Calculated properties

LDA on r2SCAN+rVV10 geometries gives a vacuum-separated HfO2 (011) slab containing 8 cation layers and constructed from the monoclinic structure (space group P21/c) (double-sided H2O adsorption, 3 per side per 37 Å² cell) (remark: not checked against measurements) an E_rel w.r.t. monoclinic P21/c bulk and H2O(g) at 0 K of -159.1 meV per cation.
PBEsol on r2SCAN+rVV10 geometries gives a vacuum-separated Hf0.5Zr0.5O2 (111) slab containing 2 cation layers and constructed from the monoclinic structure (space group P21/c) (4 H2O adsorbed on each side of the slab per 49 Å² cell, alternating Hf and Zr cation planes) (remark: not checked against measurements) an E_rel w.r.t. monoclinic P21/c bulk and H2O(g) at 0 K of -183.9 meV per cation.
HSE06 on r2SCAN+rVV10 geometries gives a vacuum-separated ZrO2 (-111) slab containing 2 cation layers and constructed from the monoclinic structure (space group P21/c) (double-sided H2O adsorption, 4 per side per 44 Å² cell) (remark: not checked against measurements) an E_rel w.r.t. monoclinic P21/c bulk and H2O(g) at 0 K of -207.4 meV per cation.